Computed values

* a free-standing (-111) film of 6 cation layers cut from monoclinic (P21/c) HfO2, bare, doped with 2 Sm for Hf and 1 O vacancy per 44 Å² cell, dopants in the middle layers: one-shot HSE06 on r2SCAN+rVV10 orbitals and geometries (remark: not checked against measurements) solution energy (taking up bixbyite Sm2O3 and giving off monoclinic HfO2) 0.865 eV per Sm